Simulation summary

compound & space group & method & remark & formation energy from the elements [eV/atom] \\
\hline
Al3In3Rb4 & #44 & TM & doubtful: it includes the strain energy of another functional's geometry & 0.0 \\